Simulation summary

Calculations on intermetallic MgRh5 in P-62m, No. 189 with HSE06 yield a softest optical mode frequency at q = 0 (negative if unstable) of 118.0 cm⁻¹.
With PBEsol, we obtain for PbTlTeCl in R3m, No. 160 an electron band mass of 0.16 m_0.
Calculations on lutetium orthotantalate (LuTaO4) in Cmcm, No. 63 with MVS yield a theoretical energy gap of 5.40 eV.
Calculations on zirconium platinum germanide (Zr4PtGe) in I422, No. 97 with PBEsol yield a single-crystal elastic constant C33 of 164.0 GPa, a single-crystal elastic constant C44 of 59.52 GPa, an isotropically averaged Drude plasma energy of 2.940 eV, a ħω_p,ab of 2.806 eV, a Drude ħω_p (c-axis component) of 3.192 eV and a mean ρ0 × λ over crystal directions of 16.13 10⁻¹⁶ Ω m².